Simulation summary

Task: estimate the r2SCAN ΔSCF result for a pair made of a phosphorus-for-carbon substitution and a nitrogen-for-carbon substitution in 4H-SiC (P63mc) (4H polytype, charge 0, on the C site with 4 Si at 1.89 Å and the C site with 4 Si at 1.88 to 1.90 Å, atom: N with 4 Si at 1.82 to 1.97 Å, part of the defect) (remark: such values missed their lab check).
Answer: N 1s BE shift referenced to the nitrogen-on-carbon defect with charge +1 -1.37 eV, initial-state contribution to the N 1s core-level shift relative to substitutional N on the C site in charge state +1 -1.14 eV and final-state relaxation contribution to the N 1s BE shift (reference: N on the C sublattice at charge +1) -0.23 eV

Task: estimate the RPBE ΔSCF on r2SCAN+rVV10 geometries result for an N atom (bonded to H and 2 C) of intact adsorbed imidazole on Ru(0001) slab with an ordered (2×2) overlayer of O adatoms in threefold hcp positions (¼ monolayer) (θ = 0.99 nm⁻²) (remark: not checked against measurements; the hole is probably overscreened in this small cell).
Answer: core-level N 1s binding-energy shift (relative to N bonded to H and 2 C in gaseous imidazole, after adding the adsorbate-free surface's work function) -0.36 eV

Q: What does PBEsol ΔSCF on r2SCAN+rVV10 geometries give for an N atom (bonded to 2 C and Zr, and to Mg of the surface; one of 3 alike) of intact adsorbed Zr(NEtMe)4 on clean (100)-oriented MgO surface (θ = 0.71 nm⁻²) (remark: not checked against measurements)?
A: The N 1s binding energy minus that of N bonded to 2 C and Zr in gas-phase Zr(NEtMe)4 is -0.35 eV.

Q: What does PBEsol ΔSCF on r2SCAN geometries give for a pair made of a sulfur-for-oxygen substitution and a nitrogen-for-oxygen substitution in monoclinic HfO2 (charge +1, on the O site with 3 Hf at 2.04 to 2.14 Å, atom: N with 1 S at 1.72 Å and 3 Hf at 2.11 to 2.22 Å, part of the defect) (remark: such values missed their lab check)?
A: The N 1s BE shift referenced to the nitrogen-on-oxygen defect with charge -1 is 1.81 eV.

Task: estimate the HSE06 ΔSCF on r2SCAN+rVV10 geometries result for an N atom (bonded to 2 C and Hf, and to Si of the surface; one of 2 alike) of intact adsorbed HfCp(NMe2)3 on dried a-SiO2 with strained, exposed Si atoms and 1.4 free OH groups per nm² (θ = 0.69 nm⁻²) (remark: not checked against measurements; one small patch, and a learned potential made the glass; the surface is metastable, as it has a lower form; partly dissociated, with a bond stretched by over 18%).
Answer: XPS N 1s chemical shift referenced to N bonded to 2 C and one Hf in gaseous tris(dimethylamido)cyclopentadienylhafnium 2.04 eV

Task: estimate the PBEsol ΔSCF on r2SCAN geometries result for a pair made of hydrogen at an interstitial site and a vacancy on the nitrogen sublattice in wurtzite AlN (charge 0, atom: N with 4 Al at 1.86 to 1.90 Å, 2.3 Å from the defect) (remark: such values missed their lab check).
Answer: N 1s binding energy shift with respect to the pristine bulk -0.24 eV

Task: estimate the r2SCAN ΔSCF on r2SCAN+rVV10 geometries result for an N atom (in NH4, which has no bond to the surface; bonded to 4 H; donating 3 H bonds to O) of reacted NH3 (turned into NH4 (with H from the slab, with no bond to the surface)) on hydroxylated anatase TiO2(001), with 4.7 terminal OH per nm² (coverage 0.78 per nm²) (remark: not checked against measurements; the real surface's full reconstruction is left out; other products may be lower).
Answer: N 1s XPS peak shift in binding energy, referenced to N with 3 bonded H neighbours in NH3 vapour 1.97 eV, initial-state contribution to the N 1s core-level shift relative to N bonded to 3 H in gas-phase NH3 3.77 eV and core-hole screening part of the N 1s CLS relative to N coordinated to 3 H in an isolated NH3 molecule -1.80 eV

Q: What does PBEsol ΔSCF on HSE06 geometries give for an N atom (bonded to 3 Si at 1.69 to 1.71 Å; 1.2 Å into the amorphous Si3N4 from the interface) in a stack of amorphous Al2O3 on amorphous Si3N4 (remark: atoms' shifts narrowly missed their lab check; one small model of the interface)?
A: The core-level shift (CLS) of N 1s from its mean binding energy at interior sites of the amorphous Si3N4 is 0.20 eV, the N 1s binding-energy shift in the initial-state approximation, referenced to the mean line inside the amorphous Si3N4 layer is -0.04 eV and the final-state term of ΔE_B(N 1s) relative to the mean line inside the a-Si3N4 is 0.24 eV.

Q: What does PBEsol ΔSCF on r2SCAN+rVV10 geometries give for an N atom (bonded to 2 C, and to 2 Mo of the surface) of intact adsorbed pyridine on Mo(110)-(2×1)-O (θ = 1/2, 3-fold hollow sites) (θ = 0.89 nm⁻²) (remark: not checked against measurements)?
A: The core-level N 1s binding-energy shift (relative to N bonded to 2 C in gaseous pyridine, after adding the adsorbate-free surface's work function) is -0.14 eV.

Task: estimate the r2SCAN ΔSCF result for a pair made of a vacancy on the oxygen sublattice and a nitrogen-for-oxygen substitution in cubic Sc2O3 (Ia-3) (charge +1, atom: N with 4 Sc at 1.99 to 2.29 Å, part of the defect) (remark: such values missed their lab check).
Answer: N 1s BE shift referenced to the nitrogen-on-oxygen defect with charge -1 0.80 eV, initial-state contribution to the N 1s core-level shift relative to substitutional N on the O site in charge state -1 0.95 eV and final-state relaxation contribution to the N 1s BE shift (reference: N on the O sublattice at charge -1) -0.15 eV

Task: estimate the r2SCAN ΔSCF on r2SCAN+rVV10 geometries result for an N atom (in N2, which has no bond to the surface; bonded to N; one of 2 alike) of reacted N2O (split into N2 (with no bond to the surface) and O (on Si)) on Si(100)-(2×1), with one OH and one H on each dimer, and every OH on the same side of the row (coverage 0.85 per nm²) (remark: not checked against measurements; other products may be lower; less sure, as electrons probably drifted into a level that the hole pulls down; a charge-transfer final state, so the main line may lie higher).
Answer: N 1s binding energy shift relative to N bonded to N in gas-phase N2O -2.74 eV and core-hole relaxation part of ΔE_B(N 1s) w.r.t. N bound to a neighbouring N in gas-phase N2O -3.15 eV

Q: What does HSE06 ΔSCF give for an N atom (bonded to 3 Si at 1.73 to 1.78 Å; 6.6 Å into the amorphous Si3N4 from the interface) in a stack of SiO2 on Si3N4 (model 2) (remark: atoms' shifts narrowly missed their lab check; one small model of the interface)?
A: The core-level shift (CLS) of N 1s from its mean binding energy at interior sites of the amorphous Si3N4 is -0.28 eV.

Task: estimate the HSE06 ΔSCF on r2SCAN+rVV10 geometries result for an N atom (in C3H8N; bonded to 2 C, and to Al of the surface) of the adsorbed product of the step Hf(NEtMe)4 → Hf(NEtMe)3* + NEtMe* on bare α-Al2O3(0001) (coverage 0.73 per nm²) (remark: not checked against measurements; the product may have lower forms).
Answer: binding-energy offset of the N 1s photoemission line from that of N bonded to one Hf and 2 C in Hf(NMeEt)4 gas -1.41 eV

Q: What does r2SCAN ΔSCF on r2SCAN+rVV10 geometries give for an N atom (in C6H17N2OZr; bonded to 2 C and Zr) of the adsorbed product of the step O-Zr(NEtMe)3* + H2O → O-Zr(NEtMe)2(OH)* + HNEtMe (earlier: Zr(NEtMe)4 binds at O-H and loses NEtMe as HNEtMe) on non-crystalline InGaZnO4 carrying 6.9 OH per nm² of surface (θ = 0.86 nm⁻²) (remark: not checked against measurements; one small patch, and a learned potential made the glass; the surface is metastable, as it has a lower form; the product may have lower forms)?
A: The N 1s binding energy minus that of N bonded to 2 C and Zr in gas-phase Zr(NEtMe)4 is -0.07 eV, the initial-state part of the N 1s shift (relative to N bonded to 2 C and Zr in gaseous Zr(NEtMe)4) is 0.68 eV and the final-state (screening) part of the N 1s shift (relative to N bonded to 2 C and Zr in gaseous Zr(NEtMe)4) is -0.75 eV.

Task: estimate the HSE06 ΔSCF on r2SCAN geometries result for carbon at an interstitial site in β-Si3N4 (P63/m) (charge -2, on the N site with 3 Si at 1.73 to 1.74 Å, atom: N with 1 C at 1.50 Å and 3 Si at 1.76 to 2.05 Å, part of the defect) (remark: such values missed their lab check).
Answer: N 1s core-level shift with respect to the site-averaged pristine bulk value -2.33 eV

Q: What does RPBE ΔSCF on r2SCAN+rVV10 geometries give for an N atom (bonded to 2 C and Ta; N-C 1.45 to 1.46 Å, N-Ta 2.04 Å; one of 2 alike) of intact adsorbed Ta(NMe2)5 on Ir(111) with one fcc-bound O atom per four top-layer Ir atoms (2×2 periodicity) (θ = 0.98 nm⁻²) (remark: not checked against measurements; at best metastable, as a reacted form is lower; the hole is probably overscreened in this small cell)?
A: The core-level N 1s binding-energy shift (relative to N bonded to 2 C and Ta in gaseous Ta(NMe2)5, 1.45, 1.45 and 2.04 Å from its heavy neighbours, after adding the adsorbate-free surface's work function) is 0.46 eV.

Q: What does r2SCAN ΔSCF give for F on N's site next to Sn on Ga's site in wurtzite GaN (P63mc) (charge +1, atom: N with 3 Ga at 1.93 to 1.95 Å and 1 Sn at 2.12 Å, 2.1 Å from the defect) (remark: such values missed their lab check)?
A: The N 1s binding energy shift with respect to the pristine bulk is 0.20 eV, the N 1s BE shift due to initial-state effects, relative to the perfect lattice is 0.35 eV and the ΔE_B(N 1s) due to final-state effects (vs. the pristine host) is -0.15 eV.

Q: What does RPBE ΔSCF on r2SCAN+rVV10 geometries give for an N atom (in N2; bonded to N) of reacted N2O (split into N2 (on Co) and O (on Si)) on bare CoSi2(111), ending in a Si-Co-Si trilayer (coverage 0.91 per nm²) (remark: not checked against measurements; other products may be lower)?
A: The N 1s core-level shift (CLS) in binding energy from N bonded to N in the free N2O molecule, after addition of the adsorbate-free work function is -4.74 eV.

Q: What does PBEsol ΔSCF on r2SCAN geometries give for F on O's site next to N on O's site in HfZrO4 (Pc) (polar orthorhombic phase, Hf and Zr in alternate (001) planes, charge 0, on the O site with 2 Zr at 2.04 to 2.16 Å and 1 Hf at 2.13 Å and the O site with 2 Hf at 2.12 to 2.24 Å and 2 Zr at 2.15 to 2.26 Å, atom: N with 2 Zr at 2.10 to 2.20 Å, 2 Hf at 2.12 to 2.17 Å, 1 F at 2.53 Å and 4 O at 2.60 to 2.72 Å, part of the defect) (remark: such values missed their lab check)?
A: The N 1s BE shift referenced to the nitrogen-on-oxygen defect with charge -1 is 0.24 eV.

Task: estimate the r2SCAN ΔSCF result for an N atom (bonded to 5 Ti at 1.98 to 2.29 Å; 1.9 Å from the defect's centre; 0.7 Å into the electrode from the electrode's outer plane that the polarization points towards) at interstitial H (2.6 Å into the electrode from the electrode's outer plane that the polarization points towards) in a stack of orthorhombic Hf0.5Zr0.5O2 capacitor with TiN(111) electrodes and an excess of 5.6 oxygen atoms per nm² (remark: atoms' shifts narrowly missed their lab check; one small model of the interface; the oxide has a head-to-head domain wall).
Answer: N 1s chemical shift relative to the same atom in the absence of the defect -0.46 eV

Q: What does PBEsol ΔSCF on r2SCAN+rVV10 geometries give for an N atom (in C12H33HfN4; bonded to H, 2 C and Hf; donating an H bond to O) of reacted Hf(NEtMe)4 (turned into C12H33HfN4 (with H from the slab, on O and Zr)) on monoclinic ZrO2(-111) hydroxylated to 4.5 bridged OH groups/nm² (θ = 0.75 nm⁻²) (remark: not checked against measurements; other products may be lower)?
A: The binding-energy offset of the N 1s photoemission line from that of N bonded to one Hf and 2 C in Hf(NMeEt)4 gas is 0.99 eV.

Task: estimate the PBEsol ΔSCF on r2SCAN+rVV10 geometries result for an N atom (bonded to 3 Co of the surface) of reacted NF3 (split into N (on Co) and 3 × F (on Co)) on clean Co(0001) surface (θ = 1.19 nm⁻²) (remark: not checked against measurements; other products may be lower).
Answer: nitrogen 1s core-electron binding energy shift (ΔCEBE) from N bonded to 3 F in gaseous NF3, after addition of the work function of the surface without adsorbate -12.24 eV

Q: What does r2SCAN ΔSCF on r2SCAN+rVV10 geometries give for an N atom (bonded to 2 C and Hf) of intact adsorbed Hf(NMe2)4 on clean Rh(111) surface (θ = 1.01 nm⁻²) (remark: not checked against measurements; the hole is probably overscreened in this small cell; a charge-transfer final state, so the main line may lie higher)?
A: The N 1s core-level shift relative to N bonded to 2 C and Hf in gas-phase Hf(NMe2)4 (adsorbate-free surface's work function added) is 0.13 eV and the final-state (screening) part of the N 1s shift (relative to N bonded to 2 C and Hf in gaseous Hf(NMe2)4, after adding the adsorbate-free surface's work function) is -1.57 eV.

Task: estimate the LAK ΔSCF on r2SCAN geometries result for an N atom (bonded to 1 N at 1.35 Å and 3 Ti at 2.01 to 2.06 Å; 2.7 Å from the defect's centre; in the electrode's outer plane) at interstitial O (2.4 Å into the electrode from the electrode's outer plane) in a stack of monoclinic ZrO2(010) slab contacted on both sides by TiN(001), with a surplus of 5.5 O atoms nm⁻² (remark: atoms' shifts narrowly missed their lab check; one small model of the interface; includes a wider rearrangement of the stack; atoms move off their sites).
Answer: N 1s chemical shift relative to the same atom in the absence of the defect 0.51 eV